Calculated properties

optB88-vdW//r²SCAN+rVV10 run on amorphous SiO2 surface bearing 4.1 OH groups per nm², tricarbonyl(trimethylenemethane)ruthenium adsorbed on a full inhibitor layer of 1,3-dimethylimidazol-2-ylidene (bound by IMe + H* → C5H9N2*; 0.7 per nm²), lateral cell area: 1.45 nm² (remark: not checked against measurements; one patch of a glass that a learned potential made; the slab has a lower form) finished: molecular adsorption energy (negative if bound) = -0.90 eV
rev-vdW-DF2//r²SCAN+rVV10 run on bare ruthenium(0001), tricarbonyl(trimethylenemethane)ruthenium adsorbed on a full inhibitor layer of aniline (bound by aniline → C6H6N* + ½ H2; 1.9 per nm²), less one molecule per cell,, lateral cell area: 1.57 nm² (remark: not checked against measurements) finished: molecular adsorption energy (negative if bound) = -3.39 eV
r²SCAN+rVV10 run on amorphous Si3N4 with 4.3 NH2 and 4.3 NH per nm², GeCl4 adsorbed, 1.16 nm² cell (remark: not checked against measurements; includes a surface proton's move; one patch of a glass that a learned potential made; the slab has a lower form) finished: molecular adsorption energy (negative if bound) = -1.12 eV
r²SCAN+rVV10 run on bare tungsten(110), tetrakis(tert-butoxo)hafnium adsorbed on a full inhibitor layer of butylphosphonic acid (bound by BuPO3H2 → PC4H10O3* + ½ H2; 5.4 per nm²), lateral cell area: 1.48 nm² (remark: not checked against measurements) finished: molecular adsorption energy (negative if bound) = -0.87 eV
r²SCAN+rVV10 run on amorphous Al2O3 surface bearing 7.2 OH groups per nm², MoO2Cl2 adsorbed on a full inhibitor layer of dichlorodimethylsilane (bound by SiMe2Cl2 + H* → SiC2H6Cl* + HCl; 3.6 per nm²), less one molecule per cell,, lateral cell area: 1.11 nm² (remark: not checked against measurements; one patch of a glass that a learned potential made; the slab has a lower form) finished: molecular adsorption energy (negative if bound) = -0.66 eV